Computed values

We ran LAK on r2SCAN geometries on a Zn atom (bonded to 4 O; 3.88 Å from the defect) at interstitial H (charge -1; as a hydroxyl; nearest metals Ga at 2.3 Å, Zn at 2.3 Å, Zn at 2.6 Å, Zn at 2.7 Å and Zn at 2.8 Å) in amorphous multicomponent oxide with In, Ga and Zn cations in a mole ratio of 1:3:6 (remark: such values missed their lab check; a learned potential made the glass; metals trap two of the electrons, and in HSE06 such forms are almost never as stable as charge +1; the sign means little, as η is near 1) and found that its C_Q (e²qQ/h) of ⁶⁷Zn is 21.2 MHz. When the reaction of gaseous HfF4 with 4 SiH2Cl2(g) to give solid HfSi2, 2 SiF2(g) and 8 HCl(g) is calculated with optB88-vdW//rev-vdW-DF2 (remark: this method missed its lab check, putting depositions too far uphill), the reaction energy without zero-point or thermal corrections is 9.10 eV, the ΔG at 200 °C with each gas at 1 bar is 5.85 eV, the ΔG at 300 °C with each gas at 1 bar is 5.22 eV and the ΔG at 400 °C with each gas at 1 bar is 4.59 eV. When antipolar Pbca-Hf0.25Zr0.75O2 with 6.25% of the host cations replaced by gadolinium and 1.56% of the oxygen sites left vacant to compensate (zero stress, one Zr23Hf7Gd2O63 special quasirandom structure (SQS)) is calculated with DFT (LDA) (remark: not checked against measurements), the shortest pseudocubic lattice parameter is 4.997 Å, the length of the middle pseudocubic axis is 5.055 Å and the longest pseudocubic lattice constant is 5.218 Å. We ran HSE06 on r2SCAN geometries on an O atom (neighbours Ga at 2.01 Å (which has 5 O), Ga at 2.02 Å (5 O), In at 2.22 Å (6 O), In at 2.25 Å (4 O); 4.38 Å from the defect) at an O vacancy holding one H (charge 0; as H on metal; the missing O was bonded to 1 In and 2 Ga; nearest metals In at 2.1 Å, Ga at 2.1 Å, Ga at 2.2 Å, Ga at 3.1 Å and In at 3.4 Å) in amorphous In-Ga oxide (In:Ga = 1:1) (remark: not checked against measurements; a learned potential made the glass; this form is never the stable one in HSE06) and found that its ¹⁷O a_iso is -43.6 MHz, its principal ¹⁷O hyperfine coupling constant of smallest magnitude is -33.0 MHz, its ¹⁷O HFC tensor principal value of intermediate magnitude is -33.1 MHz and its principal value of A(¹⁷O) with the largest magnitude is -64.6 MHz. We ran PBEsol ΔSCF on HSE06 geometries on an O atom (bonded to 3 Al at 1.76 to 1.89 Å; 2.3 Å from the defect's centre; 1.9 Å into the amorphous Al2O3 from the interface) at an O vacancy (charge 0; 0.1 Å into the amorphous Al2O3 from the interface) in a stack of amorphous HfO2 on an amorphous Al2O3 substrate (remark: atoms' shifts narrowly missed their lab check; one small model of the interface; a lower structure may be missing) and found that its O 1s core-level shift with respect to the mean binding energy in the interior of a-Al2O3 without the defect is -0.18 eV, its ΔE_init(O 1s) relative to the mean binding energy inside defect-free a-Al2O3 is -0.06 eV and its O 1s binding energy shift arising from final-state effects, relative to the average line inside the amorphous Al2O3 in the absence of the defect is -0.12 eV. When a fluorine interstitial (F_i) in Ta2C (No. 164) (F2 partial pressure of 1 bar, provided no compound precipitates) is calculated with r2SCAN+rVV10 on rescaled r2SCAN geometries (remark: not checked against measurements; beyond the dilute limit, so only a formal value), the log10 of the fluorine solubility (atoms per host atom) at 100 °C is 8.7, the log10 of the fluorine solubility (atoms per host atom) at 400 °C is 2.6 and the log10 of the fluorine solubility (atoms per host atom) at 800 °C is -0.2. We ran harmonic transition-state theory on rev-vdW-DF2 on the reaction AlCl* + H* → Al* + HCl* on Rh(100) (remark: this method missed its lab check on barriers; freeing the products takes more than this barrier; only an estimate, as no saddle converged; a reactant or product has no intact minimum) and found that its log10 of the forward rate coefficient in s⁻¹ per surface site at 200 °C, for unit coverages of the reactants is -6.4, its log10 of the forward rate coefficient in s⁻¹ per surface site at 300 °C, for unit coverages of the reactants is -3.0 and its log10 of the forward rate coefficient in s⁻¹ per surface site at 400 °C, for unit coverages of the reactants is -0.6. When Bi on In's site in bixbyite In2O3 (Ia-3) (C2-symmetric In site, charge +2, no free-carrier scattering, 1e20 defects/cm³) is calculated with r2SCAN + T-matrix and Boltzmann transport (remark: this method missed its lab check on dopants that give free carriers; the defect's scattering is probably a little low), the mean defect scattering rate of 0.5 THz phonons is 0.019 ns⁻¹, the mean defect scattering rate of 1 THz phonons is 0.30 ns⁻¹, the mean defect scattering rate of 1.5 THz phonons is 1.7 ns⁻¹, the mean defect scattering rate of 2 THz phonons is 6.6 ns⁻¹, the mean defect scattering rate of 3 THz phonons is 39 ns⁻¹ and the mean defect scattering rate of 4 THz phonons is 45 ns⁻¹. When WOF4* dissociation into WF4* and O* on the Si-terminated (112) surface of tetragonal WSi2 with 18.5 preadsorbed W atoms per nm² (1.24 nm² of surface per periodic cell) is calculated with harmonic transition-state theory on RPBE//rev-vdW-DF2 (remark: the barrier may be too high, as the path starts above the reactants' lowest state; the surface itself rearranges; the layer is metastable; may be too fast, as any rise to the separated fragments isn't counted; further bonds break past the saddle), the log10 γ at 300 °C, γ = reaction probability per gas-surface collision is 0.0. We ran r2SCAN+rVV10 on the band of the bend of OH bonded to Hf and Si (the higher in wavenumber of 2 such; one mode per cell) at the reacting site after the step B-O-H* + Hf(NMe2)4 → B-O-Hf(NMe2)3* + HNMe2 (earlier: BCl3 binds at O-H and loses Cl as HCl, then H2O replaces the grafted group's Cl with OH, releasing HCl (twice)) on hydroxylated α-cristobalite SiO2(101) (single silanols, 4.9 OH/nm²) (cell covering 1.6 square nanometres) (remark: the product may have lower forms) and found that its fraction of the band's vibrational character from the assigned motion is 74 %. We ran HSE06 on r2SCAN geometries on an In atom (bonded to 6 O; 3.67 Å from the defect) at an O vacancy with one H 3.6 Å away (charge -1; as H on metal; the missing O was bonded to 3 In and 1 Ga; the metals nearest to the vacant site are Ga at 1.3 Å, In at 1.7 Å, In at 2.6 Å, In at 2.6 Å and In at 3.7 Å) in amorphous indium gallium oxide with an atomic In:Ga ratio of 3:1 (remark: such values missed their lab check, which had only other elements; a learned potential made the glass; metals trap two of the electrons, and in HSE06 such forms are almost never as stable as charge +1; the sign means little, as η is near 1) and found that its C_Q(¹¹⁵In) is 158 MHz. When the aqueous speciation reaction [RuO(OH)4] + C2H4O2 = [RuO2(C2H3O2)(OH)(H2O)] + H2O (ligand, in any protonation state: acetate) is calculated with ωB97M-V/SMD//B3LYP-D4 with 12 explicit outer waters (remark: not checked against measurements, and ωB97M-V/SMD's mean absolute error on binding constants is 2.5 log units; a structure keeps a stray imaginary mode), the log_10 K (25 °C) is 3.8 and the standard Gibbs free energy change for the reaction at 25 °C is -21.6 kJ/mol. When a pair made of substitutional gallium and a manganese interstitial (Ga_Si–Mn_i) in c-Si (charge +1, spin 5/2, about C3v symmetry, nucleus: Mn with 1 Ga at 2.47 Å and 9 Si at 2.52 to 2.82 Å, part of the defect and with the most spin) is calculated with DD-PBE0 on HSE06 geometries (remark: transition-metal guests' couplings missed their lab check; the orbital term is left out, and may be large), the ⁵⁵Mn isotropic hyperfine coupling constant is -76.0 MHz and the axial hyperfine constant b(⁵⁵Mn) (A∥ = A_iso + 2b) is -1.64 MHz. We ran ωB97X-D3(BJ) on the gas-phase oxidative addition Mo(EtCp)2 + SiH4 → MoH(EtCp)2(SiH3) and found that its entropy of reaction at 298 K and 1 bar is -177.8 J/(mol K) and its ΔZPE_rxn is 16.1 kJ/mol. We ran r2SCAN+rVV10 on initially bare tetragonal SrTiO3(001), TiO2-ended, after replacing 9.9 O per nm² by S (simulation cell with a 1.21 nm² cross-section parallel to the surface) (remark: a rebuilt layer, which a real surface needn't reach) and found that its average Bader charge, before surface modification, on surface Sr atoms that receive 2 added S is 1.62 e, its mean net atomic charge (Bader) after modification, surface Sr with 2 added S neighbors is 1.61 e, its mean Sr–O back-bond length before modification, for back bonds that stay intact, surface Sr bonded to 2 of the added S is 2.694 Å and its final mean length of surviving Sr–O back bonds at surface Sr coordinated by 2 added S is 2.667 Å. We ran DFT-PBEsol on Mg- and Mo-codoped o-HfO2 (Pca2₁), Mg at 6.25% and Mo at 6.25% of the cation sublattice (zero stress, one Hf28Mg2Mo2O64 special quasirandom structure (SQS)) (remark: not checked against measurements) and found that its mean electronic dielectric constant is 5.38. We ran DFT-r2SCAN on polar orthorhombic (Pca21) Hf0.5Zr0.5O2 with uncompensated vacancies on 3.12% of the O sites ((111) film at +2% biaxial strain, one quasi-random Hf16Zr16O62 cell, uniform polarization reversal through the tetragonal structure) (remark: the same calculation in r2SCAN+rVV10 missed its lab check; the tetragonal structure is distorted; real films switch at far lower fields) and found that its forward intrinsic coercive field (maximum-slope estimate from the switching path) is 11.8 MV/cm and its Ec,int from the path's maximum slope, backward direction is 13.6 MV/cm. When a (10-10)-cut slab of B4 (wurtzite, P63mc) AlN with 6 cationic layers and vacuum on both sides (3x2 cell, bare film, Y-doped at 1 Al sites, cell area 92 Å², dopants in the 2nd cation layer) is calculated with one-shot HSE06 on r2SCAN+rVV10 orbitals and geometries (remark: the same calculation in r2SCAN+rVV10 missed its lab check), the segregation energy relative to the middle of the film (negative = favorable) is -0.344 eV per Y. When an O atom (bonded to C and Si, and to Ru of the surface; one of 2 alike) of intact adsorbed Si(nPr)(OMe)3 on Ru(0001), with a quarter layer of O in hcp hollows (2×2) (coverage 0.57 per nm²) is calculated with RPBE ΔSCF on r2SCAN+rVV10 geometries (remark: not checked against measurements), the core-level O 1s binding-energy shift (relative to O bonded to C and Si in gaseous Si(nPr)(OMe)3, after adding the adsorbate-free surface's work function) is -0.18 eV. We ran PBE0-D3(BJ) on r2SCAN+rVV10 geometries on the reaction Si-H + HBr → Si-Br + H2 of one molecule with one Si-H bond in silicon-rich hydrogenated amorphous silicon nitride (SiN:H) with 13% H (modelled as Si52N56H16) (at one 1.49 Å bond picked as typical, with the attacked Si bonded to 2 H and 2 N, and the leaving H to 1 Si) (remark: the glass is a bond-switching model) and found that its theoretical band gap at Γ of the host cell before the molecule is added is 3.99 eV, its theoretical Eg (supercell, Γ, pre-reaction complex) is 4.01 eV, its theoretical transition-state band gap at Γ is 3.98 eV and its theoretical Eg (supercell, Γ, product state) is 3.96 eV. We ran binary-encounter-Bethe (BEB) theory on G0W0 levels//ωB97X-D3(BJ) on gaseous SnMe3(SMe) (name: (methanethiolato)trimethyltin) (remark: not checked against measurements) and found that its electron energy at which the ionization cross section peaks is 64 eV. We ran DFT-r2SCAN on AlMo3 (No. 223) (Cr3Si-type crystal, [110] shear loading on (001), cell otherwise free to relax) (remark: not checked against measurements) and found that its engineering shear strain γm corresponding to the stress maximum is 31.5 %. We ran r2SCAN+rVV10 on perovskite BaZrO3 ((110) film at 0% biaxial strain, space group C2/c, pseudocubic axes a ≤ b) (remark: this method missed its lab check; its symmetry isn't settled; r2SCAN+rVV10 missed a lab check of how strain shifts anatase's soft mode) and found that its soft-mode fraction of the ionic dielectric constant along a is 0.53 and its soft-mode dielectric strength normalised to the sum over all polar phonons (E ∥ c) is 0.53. When Ir on Pb's site in Pb2ZrTiO6 (R3m) (on the 3a site with 9 O neighbours at a mean 2.77 Å) is calculated with DD-RSH-CAM (remark: a lower state may be missing), the 300 K emission peak width (FWHM) for capture of a CBM electron by the 0 charge state is 0.63 eV.